Computed values

[EAM (force field)] intermetallic Co5Pd2 [R-3m]: Hill shear modulus = 59.81 GPa, modulus of elasticity (Hill average) = 161.2 GPa, elastic constant C11 = 276.8 GPa, elastic constant C12 = 135.4 GPa, elastic constant C13 = 117.8 GPa, elastic constant C33 = 296.1 GPa